Computed values

BEEF-vdW gives cubic SrCaFeSnO₆ [F4̄3m] a reflectance (589 nm) of 36.40 %, an index of refraction at 589 nm of 1.718, an optical extinction coefficient at a wavelength of 589 nm of 1.848, an index of refraction at 193 nm of 1.942 and an optical extinction coefficient at a wavelength of 193 nm of 1.067.
PBEsol+DMFT predicts that cubic MoAu₃Te₄ [P4̄3m] (same cell size and shape as MoCu₃Te₄) has a largest long-lived d-shell local moment in the paramagnetic state of 0.753 μB, a largest instantaneous d-shell magnetic moment of 1.999 μB and an effective mass enhancement of 1.391.
DFT-r2SCAN gives Sr2RhPtSi2 [P-4m2] a N(E) within ~0.2 eV of E_F of 0.366 states/eV per atom.
DFT-r2SCAN gives cubic Cs₂PdF₆ [Fm3̄m] a conduction-band effective mass of 3.27 m0.
MN15-L gives tetragonal ZrTa₂Fe₃ [P4/mmm] (+1.2% (001) biaxial strain) a net spin moment of 0.5 μB/atom.
DFT-r2SCAN gives triclinic Zn₃SnHg₂S₆ [P1] an arithmetic mean of the Voigt and Reuss shear moduli of 9.38 GPa, an aggregate Young's modulus Y (VRH) of 26.71 GPa, a Hill-averaged Poisson ratio of 0.424, a longitudinal sound speed in the polycrystalline material of 3.645 km s⁻¹ and a polycrystalline shear wave velocity of 1.323 km s⁻¹.
SOGGA gives Cu6Sn [R-3m] (+1.5% biaxial strain in the (10-10) plane) a N(E) within ~0.2 eV of E_F of 0.295 states/eV per atom, an E(ε) − E(0) of 1.931 meV atom⁻¹ and a mean in-plane stress σ_∥ (positive = tensile) of 1.378 GPa.
DFT-HSE06 gives tetragonal Ni₄BPb [P4/mmm] an elastic stiffness c33 of 229.4 GPa, an elastic stiffness c44 of 15.83 GPa, a Hill-averaged Poisson ratio of 0.390, a longitudinal sound speed in the polycrystalline material of 4.532 km s⁻¹, a polycrystalline shear wave velocity of 1.927 km s⁻¹ and a Θ_D (elastic) of 277.5 K.
HSE06+D3 predicts that C3H9ClPb [P21/m] (at 4 GPa) (remark: doubtful) has a hole effective mass m_h* harmonically averaged over directions of 1.631 m0.
DFT-r2SCAN gives tetragonal ScCrO₄ [I4₁/amd] (Fddd symmetry before relaxation) a mean atomic volume of 12 Å³ per atom.
rVV10 predicts that alpha-CF₄ [C2/c] (at a pressure of 2 GPa) has a conduction-band effective mass of 0.65 m0.
DFT-r2SCAN predicts that monoclinic Cu₄Zn₂SiGeS₈ [C2] (+2% strain applied along the [010] axis) has a mean atomic volume of 18 Å³ per atom.
optPBE-vdW gives tetragonal LiNbIrAl [P4/nmm] a calculated energy gap of 0.0 eV.
HSE06+D3(BJ) predicts that 3R-NbS₂ [R3m] (at a pressure of 4 GPa) has a N(E) within ~0.2 eV of E_F of 0.640 states/eV per atom and an average v_F of 3.351 10⁵ m/s.
HISS gives monoclinic HfMnAu₆ [C2/m] a mean atomic volume of 18 Å³ per atom.
DFT-HSE06 gives rhombohedral CaNi₄O₈ [R3̄m] a maximum spin magnetic moment on a single atom of 1.697 μB.